Simulation summary

Ca adatom on a free-standing 1H-WSe2 monolayer with a nearest-neighbour Se divacancy in the top layer, at the top of the penetration barrier
functional: r2SCAN+rVV10
energy cost of deforming the sheet: 6.66 eV

single V atom on freestanding 1H-phase MoSe2 monolayer with both Se atoms removed from each of two neighbouring columns, at the top of the penetration barrier
functional: r2SCAN+rVV10
energy cost of deforming the sheet: 1.13 eV

single Cd atom on unsupported 1H-phase MoTe2 monolayer with one substitutional O at an upper-face Te site, at the top of the penetration barrier
functional: r2SCAN+rVV10
energy cost of deforming the sheet: 3.71 eV

one He atom on free-standing monolayer 1H-MoS2 with a hole of one ring (three Mo and three S columns), permeation TS
functional: r2SCAN+rVV10
remark: the empty sheet may be in a higher spin state
substrate deformation energy: -0.01 eV